Calculated properties

Compound  Symmetry  System  measured  Functional  Remark  Result
LuScO2BrCl  Pmm2, no. 25  -  -  rVV10  -  volume per atom 21 Å3/atom
CoIrNi2Cu8  I4/mmm, no. 139  -  -  optPBE-vdW  doubtful  DOS spin polarization near EF -22.77 %
Hf2C  R-3m, no. 166  -  -  TPSS  -  calculated electronic band gap 0.0 eV
NbMoSi2  Imm2  -  -  r²SCAN+SOC  -  ΔHf -0.2 eV atom⁻¹
NbMnRuIr  F-43m, no. 216  +1% biaxial strain in (111), no Poisson relaxation  -  r²SCAN  -  average nearest-neighbor distance 2.692 angstrom; minimum first-shell distance around Ir 2.694 angstrom; distance from Ir to its farthest first-shell neighbor 2.718 angstrom
La2GaTe  R-3m, no. 166  -  -  PET-MAD-S 1.6 (machine-learned potential)  -  ΔHf -1.2 eV atom⁻¹
SrPt2Hg3  P6/mmm  -  -  GGA-PBEsol  -  lattice constant a 5.915 angstrom; c-axis length 4.357 angstrom; density 13.58 g/cc; average nearest-neighbor distance 2.876 angstrom; minimum first-shell distance around Hg 2.768 angstrom; distance from Hg to its farthest first-shell neighbor 2.958 angstrom
Bi3SbTe4I4  P3m1, no. 156  -  -  MS1  -  effective mass of electrons 0.44 mₑ
CuCd2GaTe4  I-4, no. 82  -  -  GGA-PBEsol  -  ΔHf -0.3 eV atom⁻¹
Ca2Zn3CdGa2Al2  C2, no. 5  -  -  GGA-PBEsol  -  longitudinal sound velocity vl (polycrystalline) 4.634 km/s; isotropic aggregate VS 2.553 km/s; θD^el 315.4 K
Rb3O4F  I4/mmm  -  -  HSEsol  without LO-TO splitting  ω_max(Γ) 1300 cm^-1
Sn5Si3  Amm2, no. 38  -  -  HSE  -  lowest optical phonon frequency at Γ (imaginary shown as negative) 38.73 cm^-1
TiGeO4  Pmn2_1, no. 31  -  -  GGA-PBEsol  -  volume per atom 10 Å3/atom
L12 Fe3Ga  -  -  Fe3Ga (Fm-3m): ordered moment = 2.18 μB (for Fe, 298 K, site D)  GGA-PBEsol  -  average DOS within approximately ±0.2 eV of the Fermi level 0.562 states/eV per atom; average electron speed at the Fermi level 2.608 10⁵ m/s; DOS spin polarization near EF -0.78 %; largest local magnetic moment (spin contribution) 2.342 μB
CsKO2Cl  Cm  -  -  HSE  without LO-TO splitting  ω_max(Γ) 1263 cm^-1
VZr2  P6/mmm, no. 191  -  -  HSE  -  volume per atom 20 Å3/atom
HgHfCl6  R-3  +4.5% uniaxial strain along [0001], other dimensions held  -  r²SCAN  -  average nearest-neighbor distance 2.498 angstrom; minimum first-shell distance around Cl 2.467 angstrom; distance from Cl to its farthest first-shell neighbor 2.714 angstrom
Ti3O4  I4/mmm, no. 139  -  -  r²SCAN  -  calculated electronic band gap 0.0 eV
MgSbTe2Br  C2/m, no. 12  lattice fixed to that of MgSbSe2Br  -  PET-OMat-S (machine-learned potential)  -  lowest optical phonon frequency at Γ (imaginary shown as negative) 30.20 cm^-1
L12 Ni3Mn  Pm-3m  on the lattice of Ni3Pd  unstrained Ni3Mn (Cu3Au type (L1_2), Pm-3m): saturation moment per atom = 1.02 μB  HSE  -  net magnetization 1.5 μ_B/atom
Pt2Ge2TeS  P2_1, no. 4  -  -  GAM  -  enthalpy of mixing ΔH_mix from the P213 end members PtGeTe and PtGeS 51.86 meV/atom
B5N2PAs2  R3m  -  -  r²SCAN  -  average DOS within approximately ±0.2 eV of the Fermi level 0.027 states/eV per atom
LuAlCO  P6_3mc, no. 186  -  -  vdW-DF2  -  ΔHf -1.9 eV atom⁻¹
Lu3GaC  Pm-3m  -  -  r²SCAN  -  average DOS within approximately ±0.2 eV of the Fermi level 0.098 states/eV per atom